{"compound": "C3 Ga1 Gd3", "space_group": "No. 51", "method": "r2SCAN", "maximum local moment m_max [Bohr magnetons]": 6.94, "Js [T]": 0.00, "spin polarization ratio at the Fermi energy (absolute value) [%]": 0.0, "E(lowest non-FM order) − E(FM) [meV per magnetic atom]": -6}
{"compound": "Gd3 Mg1", "space_group": "No. 139", "method": "PBE", "maximum local moment m_max [Bohr magnetons]": 7.38, "Js [T]": 0.00, "spin polarization ratio at the Fermi energy (absolute value) [%]": 0.0, "E(lowest non-FM order) − E(FM) [meV per magnetic atom]": -6}
{"compound": "V7O3", "space_group": "C2/m", "method": "r2SCAN", "maximum local moment m_max [Bohr magnetons]": 1.17, "Js [T]": 0.00, "spin polarization ratio at the Fermi energy (absolute value) [%]": 0.0, "E(lowest non-FM order) − E(FM) [meV per magnetic atom]": -32}
{"compound": "Fe3SbO4(AsO4)2", "space_group": "P1", "method": "r²SCAN+U", "maximum local moment m_max [Bohr magnetons]": 3.92, "Js [T]": 0.00, "E(lowest non-FM order) − E(FM) [meV per magnetic atom]": -36}
{"compound": "Cr1 F6 K1 Ni1", "space_group": "No. 74", "method": "r²SCAN+U+rVV10", "maximum local moment m_max [Bohr magnetons]": 2.38, "Js [T]": 0.09, "E(lowest non-FM order) − E(FM) [meV per magnetic atom]": -9}
{"compound": "Ca1 Eu1 H1 N1", "space_group": "No. 166", "method": "r2SCAN", "remark": "the magnetic order is undecided", "maximum local moment m_max [Bohr magnetons]": 6.60, "Js [T]": 1.24, "E(lowest non-FM order) − E(FM) [meV per magnetic atom]": 0.0}
{"compound": "Ge1 La1 Mn2 N1", "space_group": "No. 63", "method": "r2SCAN", "maximum local moment m_max [Bohr magnetons]": 3.10, "Js [T]": 0.00, "E(lowest non-FM order) − E(FM) [meV per magnetic atom]": -243}
{"compound": "F1 K1 O2 Tc1", "space_group": "No. 141", "method": "r²SCAN+rVV10", "maximum local moment m_max [Bohr magnetons]": 1.42, "Js [T]": 0.00, "E(lowest non-FM order) − E(FM) [meV per magnetic atom]": -279}
{"compound": "Au2 F15 V2", "space_group": "No. 2", "method": "r²SCAN+U", "maximum local moment m_max [Bohr magnetons]": 0.54, "Js [T]": 0.00, "E(lowest non-FM order) − E(FM) [meV per magnetic atom]": -1.1}
{"compound": "FeZrI3Cl3", "space_group": "R3", "method": "r²SCAN+rVV10", "maximum local moment m_max [Bohr magnetons]": 3.49, "Js [T]": 0.00}
{"compound": "Sb2 Sc1 Te3 U3", "space_group": "No. 193", "method": "r²SCAN+rVV10", "maximum local moment m_max [Bohr magnetons]": 2.84, "Js [T]": 0.46, "spin polarization ratio at the Fermi energy (absolute value) [%]": 78, "E(lowest non-FM order) − E(FM) [meV per magnetic atom]": 13}
{"compound": "Ge2 Li1 Mn5", "space_group": "No. 160", "method": "PBE", "maximum local moment m_max [Bohr magnetons]": 2.91, "Js [T]": 0.24, "spin polarization ratio at the Fermi energy (absolute value) [%]": 100}